{"compound": "hexagonal close-packed rhenium", "system": "+1.5% (0001) biaxial strain", "method": "PET-OMAD-S (machine-learned potential)", "lowest zone-center optical phonon frequency (negative if imaginary) [1/cm]": 112.8}
{"compound": "Sc2MgTl", "space_group": "Fm-3m", "system": "in the Li2MgTl lattice", "method": "GGA-PBE", "lowest zone-center optical phonon frequency (negative if imaginary) [1/cm]": 161.5}
{"compound": "NbBGe2", "space_group": "P3m1", "method": "GGA-PBEsol", "lowest zone-center optical phonon frequency (negative if imaginary) [1/cm]": 131.6}
{"compound": "Al3PAsBi", "space_group": "Imm2", "method": "LDA", "lowest zone-center optical phonon frequency (negative if imaginary) [1/cm]": 58.97}
{"compound": "La2PdZn", "space_group": "P4/mmm", "method": "PET-OMat-S (machine-learned potential)", "lowest zone-center optical phonon frequency (negative if imaginary) [1/cm]": 52.30}
{"compound": "Heusler Ni2ZnGe", "method": "RPBE", "lowest zone-center optical phonon frequency (negative if imaginary) [1/cm]": 160.1}
{"compound": "cadmium difluoride", "space_group": "Fm-3m", "system": "in the HgF2 lattice", "method": "GGA-PBE", "lowest zone-center optical phonon frequency (negative if imaginary) [1/cm]": 139.1, "average electronic part of the relative permittivity": 2.884, "n∞ (orientational average)": 1.698, "birefringence Δn (ne − no)": 0.000, "experiment": "unstrained CdF2 (C1 (fluorite), Fm-3m): refractive index 1.56 (at 589 nm); unstrained CdF2 (fluorite, Fm-3m): electronic permittivity 2.4"}
{"compound": "ordered Ge0.375Si0.625", "space_group": "P3m1", "method": "Tersoff (force field)", "lowest zone-center optical phonon frequency (negative if imaginary) [1/cm]": 80.85}
{"compound": "CaSrSn2O6", "space_group": "P4/mmm", "method": "rigid-ion Morse (force field)", "lowest zone-center optical phonon frequency (negative if imaginary) [1/cm]": -156.7}
{"compound": "Ti3Ta3Al2C4", "space_group": "P3m1", "method": "MACE-MPA-0 (machine-learned potential)", "lowest zone-center optical phonon frequency (negative if imaginary) [1/cm]": 49.86}
{"compound": "BaPbZr2O6", "space_group": "Amm2", "method": "MACE-MPA-0+D3(BJ) (machine-learned potential)", "lowest zone-center optical phonon frequency (negative if imaginary) [1/cm]": 40.22}
{"compound": "YScIn2N4", "space_group": "R-3m", "system": "-4.5% uniaxial strain along [11-20], other dimensions held", "method": "r²SCAN", "lowest zone-center optical phonon frequency (negative if imaginary) [1/cm]": 89.30, "average electronic part of the relative permittivity": 7.830, "n∞ (orientational average)": 2.798}
{"compound": "PtSe", "space_group": "P42/mmc", "method": "GGA-PBEsol", "lowest zone-center optical phonon frequency (negative if imaginary) [1/cm]": 90.49}
{"compound": "ScTiTaO6", "space_group": "P42nm", "method": "GGA-PBE", "lowest zone-center optical phonon frequency (negative if imaginary) [1/cm]": -33.11, "average electronic part of the relative permittivity": 6.128, "n∞ (orientational average)": 2.475, "birefringence Δn (ne − no)": 0.149}
{"compound": "NiAs2", "space_group": "Pa-3", "system": "on the lattice of PtAs2", "method": "GGA-PBE", "lowest zone-center optical phonon frequency (negative if imaginary) [1/cm]": 85.44}
{"compound": "tungsten(IV) sulfide", "system": "atomically thin sheet, strained +0.75% along both in-plane axes", "method": "PET-MAD-S 1.6 (machine-learned potential)", "lowest zone-center optical phonon frequency (negative if imaginary) [1/cm]": 258.4}
{"compound": "NbMoCSi", "space_group": "P3m1", "method": "GGA-PBEsol", "lowest zone-center optical phonon frequency (negative if imaginary) [1/cm]": 175.3}
{"compound": "Mg3ZnSe4", "space_group": "Pm-3m", "method": "GGA-PBE", "lowest zone-center optical phonon frequency (negative if imaginary) [1/cm]": -55.37}
{"compound": "AsNbO4", "space_group": "Cmmm", "method": "GGA-PBEsol", "lowest zone-center optical phonon frequency (negative if imaginary) [1/cm]": -260.3}
{"compound": "ordered InSe0.5S0.5", "space_group": "R3m", "method": "optB88-vdW", "lowest zone-center optical phonon frequency (negative if imaginary) [1/cm]": 40.51}
{"compound": "TaRu2Al", "space_group": "P4/mmm", "system": "+5.4% [100]/[001] shear strain", "method": "PET-OMat-S (machine-learned potential)", "lowest zone-center optical phonon frequency (negative if imaginary) [1/cm]": 124.5}
{"compound": "SrZrSi2", "space_group": "Amm2", "method": "PET-OMat-S (machine-learned potential)", "lowest zone-center optical phonon frequency (negative if imaginary) [1/cm]": 124.0}
{"compound": "Sr2BrI3", "space_group": "P3m1", "method": "PBE+D3(BJ)", "lowest zone-center optical phonon frequency (negative if imaginary) [1/cm]": 19.76, "average electronic part of the relative permittivity": 3.461, "n∞ (orientational average)": 1.860, "birefringence Δn (ne − no)": -0.057}
{"compound": "ScCu6Al6", "space_group": "Immm", "method": "PET-OMAD-S (machine-learned potential)", "lowest zone-center optical phonon frequency (negative if imaginary) [1/cm]": 87.10}
{"compound": "RbKLu2S4", "space_group": "C2/m", "method": "PET-OMat-S (machine-learned potential)", "lowest zone-center optical phonon frequency (negative if imaginary) [1/cm]": 70.11}
{"compound": "In6P2As3Sb", "space_group": "Cm", "method": "GFN1-xTB (tight binding)", "lowest zone-center optical phonon frequency (negative if imaginary) [1/cm]": -28.06}
{"compound": "ordered Cd0.75Zn0.25S", "space_group": "P-43m", "method": "PET-OMat-S (machine-learned potential)", "lowest zone-center optical phonon frequency (negative if imaginary) [1/cm]": 56.99}
{"compound": "In2Ga2SSe3", "space_group": "P3m1", "method": "PBE+D3(BJ)", "lowest zone-center optical phonon frequency (negative if imaginary) [1/cm]": 18.37}
{"compound": "CaReSbBi", "space_group": "I4/mmm", "method": "GGA-PBE", "lowest zone-center optical phonon frequency (negative if imaginary) [1/cm]": -98.43}
{"compound": "Ta2MoOs", "space_group": "Fm-3m", "method": "SevenNet-l3i5 (machine-learned potential)", "lowest zone-center optical phonon frequency (negative if imaginary) [1/cm]": 107.6}
{"compound": "NaCuSe", "space_group": "P4/nmm", "method": "PET-MAD-S 1.6 (machine-learned potential)", "lowest zone-center optical phonon frequency (negative if imaginary) [1/cm]": 65.50}
{"compound": "rubidium tetrachloroplatinate(II)", "space_group": "P4/mmm", "system": "in the Cs2PtCl4 lattice", "method": "GGA-PBE", "lowest zone-center optical phonon frequency (negative if imaginary) [1/cm]": 33.16}